Crystal; Symmetry; Theory; Remark; B0 [GPa]
orthorhombic NbRuCoAg; #47; MACE-MPA-0 (machine-learned potential); doubtful: it relaxed to a cell whose proportions differ from the given one's by over 8%; 196